SrV3O8 (strontium vanadium oxide) (space group C2/m, no. 12), (110) slab, film thickness 9.3 Å | HSE06 | E_vac − E_CBM 3.97 eV
intermetallic Ta2Pt2AlIn (space group P-4m2, no. 115) | r2SCAN+SOC | ΔH_mix relative to TaPtAl (F-43m) and TaPtIn (F-43m) 4.280 meV/atom
Fe8Co2Si (iron cobalt silicide) (space group C2/m, no. 12), (100) slab, film thickness 13.7 Å | HSEsol | net magnetization 2.44 μB/atom
LaRu2GeP (space group I4mm, no. 107) | PET-OMat-S (machine-learned potential) | min. optical phonon freq. at Γ (imag. as negative) 105.7 1/cm
TaPdNiTe3 (tantalum palladium nickel telluride), neutral Pd on the Ni site in a sheet, 36-atom simulation cell | AM05 (remark: doubtful) | average DOS within approximately ±0.4 eV of the Fermi level 0.454 states/eV per atom
intermetallic CaPtPdGa2 (space group I-4m2, no. 119), neutral Pd monovacancy, 25-atom simulation cell | LDA | average DOS within approximately ±0.4 eV of the Fermi level 0.459 states/eV per atom
intermetallic TiNb4Mo5 (110) (space group P4/mmm, no. 123), film thickness 9.0 Å | HSE06 (remark: doubtful: it includes the strain energy of another functional's geometry) | surface energy γ 2.68 J m-2
intermetallic La6YAl (space group P4/mmm, no. 123), neutral La monovacancy (next to 8 La and 4 Y), supercell size: 32 atoms, reference: pure elements | SevenNet-l3i5 (machine-learned potential) | E_f 0.83 eV
ZrTi2Si2 (zirconium titanium silicide) (space group P4/mbm, no. 127) | SG4 | average DOS within approximately ±0.4 eV of the Fermi level 0.710 states/eV per atom | ΔH_mix relative to Ti3Si2 (P4/mbm) and Zr3Si2 (P4/mbm) 54.62 meV/atom
BaSnBi2, (001) film, about 9 Å thick (on the ordered crystal's own axes), with P for the outermost Bi | PBEsol+D3(BJ) (remark: doubtful: the cells may differ in a second way, such as a distortion that only some of them made, so their differences needn't come from the stated change) | E_vac − E_F 3.70 eV
RhZn2Ga (space group P63/mmc), (0001) surface, 11.9 Å film | LDA | average DOS within approximately ±0.2 eV of the Fermi level 0.490 states/eV per atom
GeSbTe (space group Pnna, no. 52), free-standing 2D crystal, 1L nanosheet | rVV10 | ionization potential 5.08 eV